Computed values

1. UTi2O6 (space group C2/m): OFR2 (remark: doubtful) density of states within about 0.2 eV of the Fermi energy 0.403 states/eV per atom, spin polarisation in the vicinity of the Fermi level 91.81 %